Computed values

Crystal & System & Theory & Remark & Result \\
\hline
Ge(100)-(2×1), with one H on each dimer atom & reaction Ge-H* + BCl3 → Ge-BCl2* + HCl (ligand exchange on a hydrogen-ended surface), 1.28 nm² cell & transition-state theory on HSE06-D3(BJ)//r²SCAN+rVV10 & not checked against measurements & log10(rate/s⁻¹) per free site from the gas at 1 Torr, 100 °C -11.3; log10(rate/s⁻¹) per free site from the gas at 1 Torr, 200 °C -8.5; log10(rate/s⁻¹) per free site from the gas at 1 Torr, 300 °C -6.6; log10(rate/s⁻¹) per free site from the gas at 1 Torr, 400 °C -5.2; log10 of the rate constant in s⁻¹ from the adsorbed state at 100 °C -5.0; log10 of the rate constant in s⁻¹ from the adsorbed state at 200 °C -1.1 \\
clean Si(001)-2×1 & reaction SiH3CH3(g) → SiH2CH3* + H* (dissociative adsorption) at the two atoms of one dimer (bare Si and bare Si), 2.36 nm² cell & transition-state theory on HSE06-D3(BJ)//r²SCAN+rVV10 & r2SCAN+rVV10 missed its lab check on barriers & log10(rate/s⁻¹) per free site from the gas at 1 Torr, 400 °C 4.0; log10(rate/s⁻¹) per free site from the gas at 1 Torr, 600 °C 3.6; log10(rate/s⁻¹) per free site from the gas at 1 Torr, 800 °C 3.4; log10(rate/s⁻¹) per free site from the gas at 1 Torr, 1000 °C 3.2; log10 of the rate constant in s⁻¹ from the adsorbed state at 400 °C 9.7; log10 of the rate constant in s⁻¹ from the adsorbed state at 600 °C 10.3 \\